Computed values

Nb2PbBaO6 (space group Fm-3m) / DFT-PBEsol / D(E) averaged from about 0.4 eV below to about 0.4 eV above EF: 0.295 states/eV per atom